DFT results

We ran r²SCAN+rVV10 shifted to the HSE06 gap on Rb3Ca2Br2Cl5 in I4/mmm and found that its n_⊥c (λ = 589 nm) is 1.65 and its refractive index n in the crystallographic c direction at λ = 589 nm is 1.67.
When Rh4Zn2GaSi in P4/mmm is calculated with r²SCAN, the shear modulus of elasticity is 96.0 GPa, the E-modulus is 252 GPa, the Poisson's ratio (μ) is 0.31, the D_calc is 10.2 g/cm3, the modulus of hydrostatic compression is 221 GPa and the universal anisotropy is 0.00.
We ran r²SCAN+rVV10 on Ag3AsSe4 in P-43m and found that its 4d-projected electron count per Ag site in the occupied bands is 9.8, its DOS-weighted average of E − E_F over occupied Ag 4d states is -3.69 eV, its 4s-projected electron count per As site in the occupied bands is 1.6, its DOS-weighted average of E − E_F over occupied As 4s states is -12.59 eV, its 4p-projected electron count per As site in the occupied bands is 2.8 and its 4p-projected electron count per Se site in the occupied bands is 4.6.
When HfZrAsP in P63mc is calculated with r²SCAN, the optical reflectivity R at 450 nm is 43 %, the optical reflectivity R at 550 nm is 48 %, the optical reflectivity R at 633 nm is 48 % and the optical reflectivity R at 650 nm is 48 %.